Simulation summary

Calculations on CdCN2 (cadmium cyanamide) (R-3m) with DFT-HSE06 yield a theoretical band gap of 3.65 eV.